formula & space group & theory & remark & density of states within about 0.2 eV of the Fermi level [states/eV per atom] & largest spin moment on one atom [μB] & largest orbital moment on one atom, in size [μB] & lab value \\
\hline
NiO & Pm$\bar{3}$m & r2SCAN+SOC & not the ground state & 1.018 & 1.479 & 0.112 & NiO (Fm-3m): ordered moment = 2 μB (for Ni, bulk) \\